Computed values

Calculations on ZrHfN2O [I4mm] with DFT-r2SCAN yield an average volume per atom of 17.5 Å3/atom. With HISS, we obtain for the (100) surface plane of Ni2PdCo [I-4m2] (film thickness 3.6 Å) a calculated band-gap energy of 0.00 eV.